DFT results

At the r2SCAN+rVV10 level, As8 Cd1 Ga6 Ge1 (F$\bar{4}$3m) shows a net moment of 0.0 μB per atom.

At the r2SCAN+rVV10 level, Al2 Be1 N4 Sn2 (Pmn2$_1$) shows a net moment of 0.0 μB per atom.

According to r2SCAN, H1 Na1 O1 (Pbcm) has a net moment of 0.0 μB per atom.

At the r2SCAN+rVV10 level, Bi1 Li1 Mg2 Te1 (R3m) shows a net moment of 0.0 μB per atom.

According to r2SCAN, Cr1 Ta1 Ti1 (P3m1) (remark: the magnetic order is undecided) has a net moment of 0.1 μB per atom.

At the r2SCAN level, YZrIrO6 (Pca21) shows a net moment of 0.0 μB per atom.

At the r2SCAN level, Ga1 O2 Si1 (P2$_1$/c) shows a net moment of 0.0 μB per atom.

At the r2SCAN level, Mg1 Np1 O6 Ru1 (P$\bar{3}$1c) (remark: the magnetic order is undecided) shows a net moment of 0.0 μB per atom.

According to r2SCAN+rVV10, Mg1 Se1 (Pm$\bar{3}$n) has a net moment of 0.0 μB per atom.

At the r2SCAN level, Al1 Fe1 Ga1 (Cm) shows a net moment of 0.0 μB per atom.

According to r2SCAN, Ga1 Si2 (P$\bar{3}$m1) has a net moment of 0.0 μB per atom.

At the r2SCAN+rVV10 level, Rh2SbTe6 (Pbca) shows a net moment of 0.0 μB per atom.

At the r2SCAN level, Cu2 O3 Ta1 (P2) shows a net moment of 0.0 μB per atom.

According to r2SCAN, Ga2 Mo1 O6 (P6$_3$/mmc) has a net moment of 0.0 μB per atom.

At the r2SCAN+rVV10 level, Hf1 O4 Sn2 (P4$_2$/mbc) shows a net moment of 0.0 μB per atom.

According to HSE06, Be1 Mn1 O2 (Pna2$_1$) has a net moment of 0.0 μB per atom.